We ran LDA on BeCu2SiS4 [Aem2] and found that its electron effective mass m* is 0.45 m_e.